{"formula": "Y2Ti2Si2H", "sg": "I4/mmm, #139", "xc": "r2SCAN+rVV10", "crystal density [g/cm³]": 4.47, "energy relative to competing phases [meV atom⁻¹]": 32, "E_coh [eV/atom]": 5.13, "total density of states (TDOS) at EF [per eV per atom]": 0.68}
{"formula": "YAuAl", "sg": "Pnma, #62", "xc": "r2SCAN meta-GGA", "total magnetic moment per atom [μB per atom]": 0.00}
{"formula": "KCd4P3", "sg": "R-3m", "xc": "r2SCAN, of the electrons alone, at long wavelengths", "refractive index": 3.194, "linear birefringence": 0.732}
{"formula": "PbTi(BO3)2", "sg": "R-3, #148", "xc": "HSE06 hybrid DFT", "electronic dielectric constant": 4.26, "lowest optical phonon frequency ω_opt(Γ) [1/cm]": 58, "top of the phonon spectrum at Γ with the LO–TO correction applied [1/cm]": 1393}
{"formula": "In3ICl2", "sg": "P21/m", "xc": "r2SCAN+rVV10", "crystal density [g/cm³]": 4.91, "energy relative to competing phases [meV atom⁻¹]": 9, "E_coh [eV/atom]": 2.84}
{"formula": "AgTa4S8", "sg": "Pm, #6", "xc": "r2SCAN+rVV10", "volume [Å³ per atom]": 19.6}
{"formula": "KPt6B4", "sg": "P-3m1, #164", "xc": "r2SCAN meta-GGA", "crystal density [g/cm³]": 12.06, "energy relative to competing phases [meV atom⁻¹]": 85, "E_coh [eV/atom]": 5.70, "total density of states (TDOS) at EF [per eV per atom]": 0.57}
{"formula": "Na2Te4O9", "sg": "P-1", "xc": "r2SCAN meta-GGA", "formation energy per atom [eV/atom]": -1.33}
{"formula": "BaIn2Te4", "sg": "Cccm", "xc": "r2SCAN meta-GGA", "crystal density [g/cm³]": 5.33, "energy relative to competing phases [meV atom⁻¹]": -56, "E_coh [eV/atom]": 3.26}
{"formula": "LiAgGe2Te3", "sg": "Cm", "xc": "r2SCAN meta-GGA", "volume [Å³ per atom]": 26.3}
{"formula": "ZnTi3Nb2O12", "sg": "Cmmm, #65", "xc": "r2SCAN meta-GGA", "calculated energy band gap [eV]": 2.32}
{"formula": "PbBiTe4", "sg": "P-3m1, #164", "xc": "r2SCAN+rVV10", "formation energy per atom [eV/atom]": -0.25}
{"formula": "La3AlBr3", "sg": "Pm-3m, #221", "xc": "r2SCAN meta-GGA", "resistivity ρ at 300 K [uOhm cm]": 31.7}
{"formula": "CuGaSeS", "sg": "Pmm2, #25", "xc": "HSE06 hybrid DFT", "volume [Å³ per atom]": 20.4}
{"formula": "MgCuIn", "sg": "P63/mmc", "xc": "GGA-PBEsol", "total magnetic moment per atom [μB per atom]": 0.00}
{"formula": "V6OsPd", "sg": "Pm-3, #200", "xc": "anisotropic Eliashberg theory in PBEsol", "superconducting critical temperature Tc (anisotropic Migdal–Eliashberg) [K]": 0.0}